First-principles data

tetragonal Mg2YPd5 (I4/mmm, tetragonal), zinc-on-magnesium substitution, 1/8 substitution
functional: r²SCAN+rVV10
DOS within ~0.4 eV of E_F: 0.314 states/eV per atom

Pd6AuZn2, (010)-cut slab, t_film ≈ 11 Å, surface ∥ parent {001}_tet, Pt replacing the outermost Pd
functional: r2SCAN
DOS within ~0.2 eV of E_F: 0.669 states/eV per atom

orthorhombic CrIr2 (Cmcm, orthorhombic), (001) facet, thickness t = 4.2 Å
functional: HSE06
remark: doubtful: it includes the strain energy of another functional's geometry
surface formation energy: 2.8 J/m²

tetragonal Al4CN2O (I-42m, tetragonal), silicon-on-carbon substitution, 1/5 substitution
functional: HSE06
calculated maximum bandgap in the neighbourhood of the Fermi energy: 2.057 eV
calculated energy gap between occupied and unoccupied states: 2.057 eV

tetragonal Sr3TiO5 (I4/mcm, tetragonal), vanadium-on-titanium substitution, 1/4 substitution
functional: r²SCAN50
calculated maximum bandgap in the neighbourhood of the Fermi energy: 7.003 eV
calculated energy gap between occupied and unoccupied states: 7.003 eV
M_tot per cell: 1 μB
highest spin moment of any atom: 0.796 μB

NaLi2AgI4 (I-42m), (100) surface, 6.6 Å film
functional: LDA
calculated band gap: 2.6 eV

orthorhombic platinum silicide, niobium-on-silicon substitution, 1/16 substitution
functional: AM05
DOS within ~0.4 eV of E_F: 0.308 states/eV per atom

HfPt4S2Se8, bromine-on-selenium substitution (site 6 of 8) in a sheet, 1/16 substitution
functional: rev-vdW-DF2
remark: doubtful: it includes the strain energy of another functional's geometry
ΔE_sub: 0.3 eV

monoclinic Pt3SeS5 (Cm, monoclinic)
functional: LDA
hole effective mass (harmonic mean over directions): 0.517 m_e

tetragonal Ni2ZrGe2 (I4/mmm, tetragonal)
functional: PBEsol+DMFT
largest long-lived d-shell local moment in the paramagnetic state: 0.074 μB
largest instantaneous d-shell moment m_inst: 0.971 μB
ratio of the quasiparticle effective mass to the band mass: 1.183

tetragonal Zr2Sn (I4/mmm, tetragonal), neutral zirconium self-interstitial, tin-rich, 27 atoms/cell
functional: PBEsol
ΔE_f: 5.4 eV

chalcopyrite cadmium silicon arsenide (I-42d, tetragonal), gold-on-cadmium substitution, 1/10 substitution
functional: HSE06
calculated maximum bandgap in the neighbourhood of the Fermi energy: 0.823 eV
calculated energy gap between occupied and unoccupied states: 0.122 eV
M_tot per cell: 1 μB
highest spin moment of any atom: 0.158 μB
expt.: undoped CdSiAs2 (chalcopyrite, I-42d): band gap = 1.55 eV (at Γ)

Sc2FeSi2 (C2/m), Pb substituting for Si (3-fold site), 1 in 12
functional: PBEsol
DOS within ~0.4 eV of E_F: 0.702 states/eV per atom

orthorhombic Zr3GeN (Cmcm, orthorhombic), carbon-on-nitrogen substitution, 1/6 substitution
functional: r²SCAN+D3(BJ)-ATM
ΔE_sub: 1.9 eV

trigonal Pb3SSe2 (P-3m1, trigonal), (11-20) facet, thickness t = 4.3 Å
functional: r2SCAN
surface formation energy: 0.2 J/m²

triclinic HfTi2O6 (P1, triclinic), neutral missing oxygen atom (site 3 of 6), 36 atoms per supercell, pure elements as reference
functional: HSE06
ΔE_f: 4.3 eV